DFT results

Calculations on the decomposition of surface-bound COH to surface-bound CO and hydrogen adatom on Ru(10-15) with harmonic transition-state theory on r2SCAN+rVV10//rev-vdW-DF2 (remark: the same calculation in rev-vdW-DF2 missed its lab check on barriers) yield a lg(k_fwd/s⁻¹) at 200 °C of 9.7, a lg(k_fwd/s⁻¹) at 300 °C of 10.2, a lg(k_fwd/s⁻¹) at 400 °C of 10.6 and a log10 k_b (s⁻¹ per site, unit coverages) at 300 °C of 0.1.
With harmonic transition-state theory on r2SCAN+rVV10//rev-vdW-DF2, we obtain for the surface reaction Ni(CH3C(O)CHC(CH2)O)_ads → Ni_ads + CH3C(O)CHC(CH2)O_ads on Ni/Si-terminated NiSi(111) (remark: the same calculation in rev-vdW-DF2 missed its lab check on barriers) a lg(k_fwd/s⁻¹) at 200 °C of 4.0, a lg(k_fwd/s⁻¹) at 300 °C of 5.5, a lg(k_fwd/s⁻¹) at 400 °C of 6.6 and a log10 k_b (s⁻¹ per site, unit coverages) at 300 °C of 1.4.
With harmonic transition-state theory on RPBE//rev-vdW-DF2, we obtain for the surface reaction NH2(ads) + O(ads) → NH(ads) + OH(ads) on Mo/N-terminated β-Mo2N(001) a log10 of the site-normalized forward rate constant in s⁻¹ at unit coverages, 200 °C of 3.7, a log10 of the site-normalized forward rate constant in s⁻¹ at unit coverages, 300 °C of 5.3, a log10 of the site-normalized forward rate constant in s⁻¹ at unit coverages, 400 °C of 6.5 and a log10 k_b (s⁻¹ per site, unit coverages) at 300 °C of 6.0.
Calculations on the reaction HI* → H* + I* on Al-terminated θ-CuAl2(001) precovered with 10.9 F per nm² (1.46 nm² surface supercell) with harmonic transition-state theory on r2SCAN+rVV10//rev-vdW-DF2 (remark: the same calculation in rev-vdW-DF2 missed its lab check on clean surfaces' barriers; the surface itself rearranges; the layer rearranges into a lower form than its reference; the layer has a lower arrangement that the search missed; counts from the reactant's rearranged layer; the top may be too high, as its layer is in a higher form than the reactant's; the search may have missed a lower arrangement of the layer; may include a further rebuilding of the surface; only an estimate, as no saddle converged) yield a lg(k_fwd/s⁻¹) at 200 °C of 13.0, a lg(k_fwd/s⁻¹) at 300 °C of 13.1 and a lg(k_fwd/s⁻¹) at 400 °C of 13.1.
With harmonic transition-state theory on optB88-vdW//rev-vdW-DF2, we obtain for the reaction Al(N(CH3)2)(MeCp)* → Al(MeCp)* + N(CH3)2* on Al/Sc-terminated Al3Sc(111) (remark: the same calculation in rev-vdW-DF2 missed its lab check on barriers) a lg(k_fwd/s⁻¹) at 200 °C of 6.0, a lg(k_fwd/s⁻¹) at 300 °C of 7.3, a lg(k_fwd/s⁻¹) at 400 °C of 8.2 and a log10 k_b (s⁻¹ per site, unit coverages) at 300 °C of 8.9.
With harmonic transition-state theory on r2SCAN+rVV10//rev-vdW-DF2, we obtain for the surface reaction cyclo[CH2CH2CH2CHCH](ads) → cyclo[CH2CH2CHCHCH](ads) + H(ads) on Rh(211) (remark: the same calculation in rev-vdW-DF2 missed its lab check on barriers; the slab's lower magnetic state isn't used) a lg(k_fwd/s⁻¹) at 200 °C of 11.9, a lg(k_fwd/s⁻¹) at 300 °C of 12.1, a lg(k_fwd/s⁻¹) at 400 °C of 12.3, a log10 k_b (s⁻¹ per site, unit coverages) at 300 °C of 6.8 and a log10 of the reaction probability per gas-surface collision at 300 °C of 0.0.
With harmonic transition-state theory on rev-vdW-DF2, we obtain for the decomposition of surface-bound (CH3)3CNH to surface-bound (CH3)3CN and hydrogen adatom on Mo(110) (remark: this method missed its lab check on barriers) a lg(k_fwd/s⁻¹) at 200 °C of 11.5, a lg(k_fwd/s⁻¹) at 300 °C of 11.9, a lg(k_fwd/s⁻¹) at 400 °C of 12.1 and a log10 k_b (s⁻¹ per site, unit coverages) at 300 °C of 0.7.
With harmonic transition-state theory on optB88-vdW//rev-vdW-DF2, we obtain for the decomposition of surface-bound CH3C(N)NCHO to surface-bound CH3C(N)NCO and hydrogen adatom on Cu(111) (remark: the same calculation in rev-vdW-DF2 missed its lab check on barriers) a lg(k_fwd/s⁻¹) at 200 °C of 3.7, a lg(k_fwd/s⁻¹) at 300 °C of 5.5, a lg(k_fwd/s⁻¹) at 400 °C of 6.9 and a log10 k_b (s⁻¹ per site, unit coverages) at 300 °C of 7.7.
Calculations on the reaction SiCl2N(CH3)2* → SiClN(CH3)2* + Cl* on Si-terminated Mo3Si(110) with harmonic transition-state theory on optB88-vdW//rev-vdW-DF2 (remark: the same calculation in rev-vdW-DF2 missed its lab check on barriers) yield a lg(k_fwd/s⁻¹) at 200 °C of 9.2, a lg(k_fwd/s⁻¹) at 300 °C of 9.9, a lg(k_fwd/s⁻¹) at 400 °C of 10.4 and a log10 k_b (s⁻¹ per site, unit coverages) at 300 °C of 10.0.
With harmonic transition-state theory on RPBE//rev-vdW-DF2, we obtain for the reaction TiCpCl3* + AlH3* → TiCpCl2* + AlH3Cl* on Al-terminated Al3Ti(110) (remark: only an estimate, as no saddle converged) a log10 of the site-normalized forward rate constant in s⁻¹ at unit coverages, 200 °C of 4.4, a log10 of the site-normalized forward rate constant in s⁻¹ at unit coverages, 300 °C of 5.9, a log10 of the site-normalized forward rate constant in s⁻¹ at unit coverages, 400 °C of 6.9 and a log10 k_b (s⁻¹ per site, unit coverages) at 300 °C of 2.0.
With harmonic transition-state theory on optB88-vdW//rev-vdW-DF2, we obtain for CCHCHC(C)O(a) → CCHCHCO(a) + C(a) on the iridium (211) surface (remark: the same calculation in rev-vdW-DF2 missed its lab check on barriers; the barrier may be far too high, as the path may not begin at the reactant's lowest pose) a lg(k_fwd/s⁻¹) at 200 °C of -0.6, a lg(k_fwd/s⁻¹) at 300 °C of 2.0, a lg(k_fwd/s⁻¹) at 400 °C of 3.8 and a log10 k_b (s⁻¹ per site, unit coverages) at 300 °C of -1.1.
Calculations on the reaction cyclo[CH(SiCl)CHCHCHCH]* → (Cp)* + SiCl* on Si-terminated IrSi(011) (axes b < a < c) with harmonic transition-state theory on r2SCAN+rVV10//rev-vdW-DF2 (remark: the same calculation in rev-vdW-DF2 missed its lab check on barriers) yield a lg(k_fwd/s⁻¹) at 200 °C of 4.1, a lg(k_fwd/s⁻¹) at 300 °C of 5.7, a lg(k_fwd/s⁻¹) at 400 °C of 6.9 and a log10 k_b (s⁻¹ per site, unit coverages) at 300 °C of 8.7.
With harmonic transition-state theory on RPBE//rev-vdW-DF2, we obtain for the elementary step CH3OH* + * → CH3O* + H* on tetragonal MoSi2(112) with Si termination a lg(k_fwd/s⁻¹) at 200 °C of 9.0, a lg(k_fwd/s⁻¹) at 300 °C of 9.7, a lg(k_fwd/s⁻¹) at 400 °C of 10.1, a log10 k_b (s⁻¹ per site, unit coverages) at 300 °C of -2.9 and a log10 of the reaction probability per gas-surface collision at 300 °C of -5.3.
With harmonic transition-state theory on optB88-vdW//rev-vdW-DF2, we obtain for the reaction CH3CH2CH2CH* → CH3CH2CH2C* + H* on Al/Ir-terminated IrAl(110) (remark: the same calculation in rev-vdW-DF2 missed its lab check on barriers) a lg(k_fwd/s⁻¹) at 200 °C of 7.9, a lg(k_fwd/s⁻¹) at 300 °C of 8.9, a lg(k_fwd/s⁻¹) at 400 °C of 9.6 and a log10 k_b (s⁻¹ per site, unit coverages) at 300 °C of 3.2.
With harmonic transition-state theory on r2SCAN+rVV10//rev-vdW-DF2, we obtain for 1,3-CHD* → cyclo[CH2CHCHCHCHCH]* + H* on the Ni(111) surface (chd: 1,3-cyclohexadiene) (remark: the same calculation in rev-vdW-DF2 missed its lab check on barriers) a lg(k_fwd/s⁻¹) at 200 °C of 12.8, a lg(k_fwd/s⁻¹) at 300 °C of 12.9, a lg(k_fwd/s⁻¹) at 400 °C of 12.9, a log10 k_b (s⁻¹ per site, unit coverages) at 300 °C of 6.4 and a log10 of the reaction probability per gas-surface collision at 300 °C of 0.0.
With harmonic transition-state theory on optB88-vdW//rev-vdW-DF2, we obtain for CH2CH* → CH2* + CH* on Al-terminated Al3Ta(110) (remark: the same calculation in rev-vdW-DF2 missed its lab check on barriers) a lg(k_fwd/s⁻¹) at 200 °C of 0.1, a lg(k_fwd/s⁻¹) at 300 °C of 2.3, a lg(k_fwd/s⁻¹) at 400 °C of 3.9 and a log10 k_b (s⁻¹ per site, unit coverages) at 300 °C of 1.9.